First-principles data

At the PBEsol level, cubic scandium trialuminide (Pm-3m, #221) (L12 structure, in shear on (001) along [100], other stresses relaxed) shows a true shear stress at a shear strain of 21% of 9.59 GPa.

At the r2SCAN level, NbSi2 (P6222) (C40 structure, in shear on (11-20) along [0001], other stresses relaxed) (remark: past the first instability in r2SCAN) shows a true shear stress at a shear strain of 21% of 24.0 GPa, a true shear stress at a shear strain of 21.9% of 23.9 GPa, a true shear stress at a shear strain of 22.8% of 9.80 GPa and a true shear stress at a shear strain of 24.5% of 7.80 GPa.

At the RPBE level, cubic cobalt monoaluminide (Pm-3m, #221) (in shear on (110) along [001], other stresses relaxed) shows a true shear stress at a shear strain of 1.4% of 1.90 GPa, a true shear stress at a shear strain of 3.5% of 4.69 GPa, a true shear stress at a shear strain of 7% of 9.04 GPa, a true shear stress at a shear strain of 10.5% of 12.8 GPa, a true shear stress at a shear strain of 14% of 15.9 GPa and a true shear stress at a shear strain of 17.5% of 18.0 GPa.

At the PBEsol level, ordered Cd-for-Ga substitution (1 per 8 Ga sites) in gallium(III) arsenide (F-43m, #216) (neutral Ga7CdAs8 cell of symmetry F-43m, in shear on (111) along [11-2], other stresses relaxed) shows a true shear stress at a shear strain of 21% of 3.84 GPa, a true shear stress at a shear strain of 24.5% of 4.16 GPa, a true shear stress at a shear strain of 28% of 4.38 GPa, a true shear stress at a shear strain of 31.5% of 4.45 GPa and a true shear stress at a shear strain of 35% of 4.32 GPa.

At the r2SCAN level, an ordered alloy with As on 1 of 8 P sites in InP (F-43m) (neutral In8P7As cell of symmetry F-43m, in shear on (111) along [11-2], other stresses relaxed) shows a true shear stress at a shear strain of 1.4% of 0.36 GPa, a true shear stress at a shear strain of 3.5% of 0.87 GPa, a true shear stress at a shear strain of 7% of 1.63 GPa, a true shear stress at a shear strain of 10.5% of 2.28 GPa, a true shear stress at a shear strain of 14% of 2.83 GPa and a true shear stress at a shear strain of 17.5% of 3.28 GPa.